Simulation summary

With r²SCAN+rVV10, we obtain for Na3VSe4 (I-42m) a net magnetic moment μ of 0.00 μB per atom.
Calculations on interstitial H in NiZnAs (F-43m) with DFT-r2SCAN yield a single-atom hydrogen binding energy in the host of -0.85 eV, a relaxation volume of one H interstitial of 4.1 Å^3 and a total magnetic moment of the cell with one extra H atom relative to the pristine cell of 0.00 μ_B.
Calculations on the (105) face of Li3Ti5Ir3Pt2Sn5 (I-4m2) with r²SCAN+rVV10 (remark: may be polar) yield a surface energy σ of 1.89 J/m2.
With DFT-r2SCAN, we obtain for BaSr2(O2)3 (C2/m) a volume of 14.8 Å³/atom.
Calculations on the (10-10) face of BaSi2O5 (barium disilicate) (P3_121) with DFT-r2SCAN yield a surface energy σ of 0.62 J/m2.
With RPA on RPBE's orbitals, for r²SCAN's lowest face, we obtain for FeBeSi (I4mm) a surface formation energy calculated within the random-phase approximation (RPA) of 2.23 J/m2.
Calculations on ordered Sn0.25Ge0.5Si0.25 (I-42d) with r²SCAN+rVV10 yield a bulk modulus B of 71 GPa.
With HSE06 with spin-orbit coupling where it matters, at 300 K, we obtain for SiO(SO4) (C2/c) an n-type DOS effective mass md* at the HSE06 level of 0.57 mₑ.
Calculations on the (131) face of Na2Pt8P (Amm2) with DFT-r2SCAN yield a surface energy σ of 1.40 J/m2.
Calculations on SrSiO3 (strontium metasilicate) (Cmcm) with r²SCAN+rVV10 yield a calculated band gap Eg of 5.22 eV.
With r²SCAN+rVV10, we obtain for BeZnGe2As4 (I-42m) a volume of 20.8 Å³/atom.
Calculations on Cu(NO3)2 (copper dinitrate) (I4_1/a) with r²SCAN+U+rVV10 yield a maximum local magnetic moment of 0.69 μ_B, a net magnetization of 0.00 T and an energy by which FM order is favored over the best competing order of -21 meV per magnetic atom.